Computed values

Task: estimate the r2SCAN with HSE06 band edges result for selenium-site bromine in Cu2TiSe3 (C2/m, monoclinic) (site multiplicity 4, Wyckoff letter i, coordinates 0.09, 0, 0.84) (remark: further charges may be stable).
Answer: trap level Et − Ev (+1/0) 0.74 eV and trap depth Ec − Et (+1/0) 0.10 eV

Q: What does r2SCAN with HSE06 band edges give for arsenic-site molybdenum in AgZnAsO4 (I-4, tetragonal) (remark: further charges may be stable)?
A: The trap level Et − Ev (+1/0) is 2.72 eV and the trap depth Ec − Et (+1/0) is 0.08 eV.